When nitrogen replacing oxygen (NO) in baddeleyite-type HfO2 (on O bonded to 3 Hf at 2.08 Å on average, magnetization 0 μB per cell at charge +3 and 1 μB per cell at charge +2, not the lowest-energy form at charge +3) is calculated with DFT-HSE06 (remark: one charge is never the lowest (negative U); a lower electronic state was found; such values missed their lab check), the relaxation energy in charge state +3, from the equilibrium geometry of charge state +2 is 1.20 eV, the S (q = +3, from the q = +2 geometry) is 33, the energy of the effective phonon mode at charge +3, 1D configuration coordinate for the +3/+2 transition is 31 meV, the relaxation energy in charge state +2, from the equilibrium geometry of charge state +3 is 1.48 eV, the S (q = +2, from the q = +3 geometry) is 38 and the energy of the effective phonon mode at charge +2, 1D configuration coordinate for the +3/+2 transition is 35 meV.